Task: estimate the transition-state theory on RPBE//r2SCAN+rVV10 result for the etch step Cl2(g) → Cl (on a further Si) + Cl (on a further Si), with the surface's Si-Si and Si-Si parted (the first reaction of Cl2 near the Ge-Si back bond of (*Si)GeCl3) on Si(111) with a full layer of H, one on each top Si atom (1.15 nm² slab cell) (remark: r2SCAN+rVV10 missed its lab check on barriers; another bond may react more easily).
Answer: log10 of the rate in s⁻¹ at which a free site reacts over the barrier with the gas at 1 Torr, 25 °C -14.9, log10 of the rate in s⁻¹ at which a free site reacts over the barrier with the gas at 1 Torr, 250 °C -7.5 and log10 of the rate in s⁻¹ at which a free site reacts over the barrier with the gas at 1 Torr, 600 °C -3.5

Task: estimate the transition-state theory on r2SCAN+rVV10 result for the reaction SiH2Cl2(g) → SiH2Cl* + Cl* (dissociative adsorption) at the two atoms of one dimer (bare Si and bare Si) on H-terminated Si0.75Ge0.25(001)-(2×1) apart from the reaction site (in-plane supercell area 2.41 nm²) (remark: this method missed its lab check on barriers; one random arrangement of the alloy).
Answer: decadic logarithm of the rate per available site in 1/s, from the gas phase over the barrier, at 1 Torr and 400 °C 3.0, decadic logarithm of the rate per available site in 1/s, from the gas phase over the barrier, at 1 Torr and 600 °C 2.7, decadic logarithm of the rate per available site in 1/s, from the gas phase over the barrier, at 1 Torr and 800 °C 2.5, decadic logarithm of the rate per available site in 1/s, from the gas phase over the barrier, at 1 Torr and 1000 °C 2.4, log10 of the rate constant in s⁻¹ from the adsorbed state at 400 °C 11.4 and log10 of the rate constant in s⁻¹ from the adsorbed state at 600 °C 11.5

Task: estimate the transition-state theory on r2SCAN+rVV10 result for the etch step (*O)2TiF2 + H2O(g) → (*O)TiF2(OH) + *OH (H2O breaking the Ti-O back bond; once the site has reacted with 1 HF; Ti in place of the reacting Si atom; the site also has a dative bond to *OH) on hydroxylated (101) face of α-cristobalite (SiO2) bearing 4.9 Q³ silanols per nm² (A_cell = 1.63 nm²) (remark: this method missed its lab check on barriers).
Answer: log base 10 of the number of barrier crossings per second per open site from the gas at 250 °C and 1 Torr -0.3, log base 10 of the number of barrier crossings per second per open site from the gas at 600 °C and 1 Torr 0.6, log10 of the rate constant in s⁻¹ for reaction from the adsorbed state at 25 °C -3.0, log10 of the rate constant in s⁻¹ for reaction from the adsorbed state at 250 °C 3.5 and log10 of the rate constant in s⁻¹ for reaction from the adsorbed state at 600 °C 7.0

Q: What does transition-state theory on rev-vdW-DF2//r2SCAN+rVV10 give for the reaction GeH4(g) + Cl* → H* + GeH3Cl(g) (exchange with a surface group; the two bonds swap partners) at a surface Ge atom next to Si on Si(001) surface with a 2×1 surface unit cell and Cl termination (in-plane supercell area 2.36 nm²) (remark: not checked against measurements)?
A: The decadic logarithm of the rate per available site in 1/s, from the gas phase over the barrier, at 1 Torr and 400 °C is -6.4, the decadic logarithm of the rate per available site in 1/s, from the gas phase over the barrier, at 1 Torr and 600 °C is -4.3, the decadic logarithm of the rate per available site in 1/s, from the gas phase over the barrier, at 1 Torr and 800 °C is -2.9 and the decadic logarithm of the rate per available site in 1/s, from the gas phase over the barrier, at 1 Torr and 1000 °C is -1.9.

Task: estimate the transition-state theory on r2SCAN+rVV10 result for the etch step SF6(g) → 2 F (each on 2 Cu) + SF4 (on 1 Cu), where the SF4 is held only through its F, with no bond from its S to the surface (SF6 breaking its S-F bond) on clean Cu(100) slab (1.01 nm² slab cell) (remark: not checked against measurements; a structure isn't fully relaxed).
Answer: log10 of the rate in s⁻¹ at which a free site reacts over the barrier with the gas at 1 Torr, 25 °C 3.2, log10 of the rate in s⁻¹ at which a free site reacts over the barrier with the gas at 1 Torr, 250 °C 3.7, log10 of the rate in s⁻¹ at which a free site reacts over the barrier with the gas at 1 Torr, 600 °C 4.2, log10 of the rate constant (s⁻¹) from the adsorbed state at 25 °C 9.5 and log10 of the rate constant (s⁻¹) from the adsorbed state at 250 °C 11.5

Task: estimate the transition-state theory on HSE06-D3(BJ)//r2SCAN+rVV10 with a CCSD(T) cluster correction result for the reaction Al(CH3)3(g) + H* → Al(CH3)2* + CH4(g) (exchange with a surface group; the two bonds swap partners) at a surface C atom on 4H-SiC(000-1) covered by adsorbed hydrogen (A_cell = 0.98 nm²) (remark: not checked against measurements).
Answer: decadic logarithm of the rate of passage over the barrier (s⁻¹ per empty site) starting from gas at 1 Torr and 1100 °C -4.2, decadic logarithm of the rate of passage over the barrier (s⁻¹ per empty site) starting from gas at 1 Torr and 1350 °C -3.5, decadic logarithm of the rate of passage over the barrier (s⁻¹ per empty site) starting from gas at 1 Torr and 1600 °C -3.0, log10 of the rate constant (s⁻¹) for reaction from the adsorbed state at 1100 °C 5.3, log10 of the rate constant (s⁻¹) for reaction from the adsorbed state at 1350 °C 6.1 and log10 of the rate constant (s⁻¹) for reaction from the adsorbed state at 1600 °C 6.7

Task: estimate the transition-state theory on ωB97M-V//r2SCAN+rVV10 result for the ligand transfer O* + CF4 → O-CF3* + F*, which hands F to a top Zn atom (originally bonded to 3 O) on unmodified (10-10) surface of B4-type (wurtzite) ZnO (1.34 nm² slab cell) (remark: not checked against measurements).
Answer: log10 of the rate in s⁻¹ at which a free site reacts over the barrier with the gas at 1 Torr, 150 °C -23.7, log10 of the rate in s⁻¹ at which a free site reacts over the barrier with the gas at 1 Torr, 250 °C -18.7, log10 of the rate in s⁻¹ at which a free site reacts over the barrier with the gas at 1 Torr, 350 °C -15.3, log10 of the rate constant (s⁻¹) from the adsorbed state at 150 °C -17.0, log10 of the rate constant (s⁻¹) from the adsorbed state at 250 °C -11.4 and log10 of the rate constant (s⁻¹) from the adsorbed state at 350 °C -7.7

Task: estimate the transition-state theory on rev-vdW-DF2//r2SCAN+rVV10 result for the etch step (*Ge)2GeF2 + H2O(g) → (*Ge)GeF2(OH) + *GeH (H2O breaking the Ge-Ge back bond; once the site has reacted with 1 HF) on Ge(100)-2×1 with the dangling bond of every dimer atom saturated by one H (A_cell = 1.28 nm²) (remark: r2SCAN+rVV10 missed its lab check on barriers).
Answer: log base 10 of the number of barrier crossings per second per open site from the gas at 25 °C and 1 Torr -16.1, log base 10 of the number of barrier crossings per second per open site from the gas at 250 °C and 1 Torr -8.1, log base 10 of the number of barrier crossings per second per open site from the gas at 600 °C and 1 Torr -3.6, log10 of the rate constant in s⁻¹ for reaction from the adsorbed state at 25 °C -11.8, log10 of the rate constant in s⁻¹ for reaction from the adsorbed state at 250 °C -1.8 and log10 of the rate constant in s⁻¹ for reaction from the adsorbed state at 600 °C 3.4

Task: estimate the transition-state theory on r2SCAN+rVV10 result for the etch step (*N)2(*NH)Si(CH3) + HF(g) → (*N)2SiF(CH3)···*NH2 (HF adding across the Si-N back bond (to *NH)) on β-Si3N4(0001) with 6.0 NH2 and 6.0 NH per nm² (1.50 nm² cell) (remark: this method missed its lab check on barriers; a higher saddle may lie on the way).
Answer: log base 10 of the number of barrier crossings per second per open site from the gas at 250 °C and 1 Torr -4.3, log base 10 of the number of barrier crossings per second per open site from the gas at 600 °C and 1 Torr -1.6, log10 of the rate constant in s⁻¹ for reaction from the adsorbed state at 25 °C -12.2, log10 of the rate constant in s⁻¹ for reaction from the adsorbed state at 250 °C -1.6 and log10 of the rate constant in s⁻¹ for reaction from the adsorbed state at 600 °C 4.0

Q: What does transition-state theory on r2SCAN+rVV10 give for the etch step (*NH)(*O)SiF2 + HF(g) → (*O)SiF3···*NH2 (HF adding across the Si-N back bond; once the site has reacted with 1 HF) on amorphous Si2N2O with surface concentrations [NH2] = 1.7 nm⁻², [OH] = 3.4 nm⁻² and [NH] = 3.4 nm⁻² (reactant geometry at the Si center: r(Si-F) = 1.58, 1.60 Å, r(Si-O) = 1.62 Å, r(Si-N) = 1.68 Å, in-plane cell area 1.18 nm²) (remark: this method missed its lab check on barriers; a higher saddle may lie on the way; its edge-sharing tetrahedra may be unusually reactive; one patch of a glass that a learned potential made; one site of one small amorphous model; the surface is metastable, as it has a lower form)?
A: The log base 10 of the number of barrier crossings per second per open site from the gas at 250 °C and 1 Torr is -1.9, the log base 10 of the number of barrier crossings per second per open site from the gas at 600 °C and 1 Torr is -0.4, the log10 of the rate constant in s⁻¹ for reaction from the adsorbed state at 25 °C is -8.1, the log10 of the rate constant in s⁻¹ for reaction from the adsorbed state at 250 °C is 0.4 and the log10 of the rate constant in s⁻¹ for reaction from the adsorbed state at 600 °C is 5.0.

Q: What does transition-state theory on HSE06-D3(BJ)//r2SCAN+rVV10 with a ωB97M-V cluster correction give for the reaction C-H* + HfCl4 → C-HfCl3* + HCl (ligand exchange on a hydrogen-ended surface) on diamond(111), with one H on each top C atom (0.88 nm² cell) (remark: not checked against measurements)?
A: The decadic logarithm of the rate per available site in 1/s, from the gas phase over the barrier, at 1 Torr and 100 °C is -40.4, the decadic logarithm of the rate per available site in 1/s, from the gas phase over the barrier, at 1 Torr and 200 °C is -31.7, the decadic logarithm of the rate per available site in 1/s, from the gas phase over the barrier, at 1 Torr and 300 °C is -26.0, the decadic logarithm of the rate per available site in 1/s, from the gas phase over the barrier, at 1 Torr and 400 °C is -22.0, the log10 of the rate constant in s⁻¹ from the adsorbed state at 100 °C is -34.7 and the log10 of the rate constant in s⁻¹ from the adsorbed state at 200 °C is -24.8.

Q: What does transition-state theory on rev-vdW-DF2//r2SCAN+rVV10 give for the ligand transfer F* + BCl3 → Cl* + BFCl2, which hands Cl to a top Al atom (originally bonded to 3 O and 3 F) on fluorinated α-Al2O3(0001) with 15.3 F/nm² (1.37 nm² slab cell) (remark: r2SCAN+rVV10 missed its lab check on barriers; a surface atom is also pulled from its site)?
A: The log10 of the rate in s⁻¹ at which a free site reacts over the barrier with the gas at 1 Torr, 150 °C is -26.9, the log10 of the rate in s⁻¹ at which a free site reacts over the barrier with the gas at 1 Torr, 250 °C is -21.4, the log10 of the rate in s⁻¹ at which a free site reacts over the barrier with the gas at 1 Torr, 350 °C is -17.6, the log10 of the rate constant (s⁻¹) from the adsorbed state at 150 °C is -18.8, the log10 of the rate constant (s⁻¹) from the adsorbed state at 250 °C is -12.9 and the log10 of the rate constant (s⁻¹) from the adsorbed state at 350 °C is -8.9.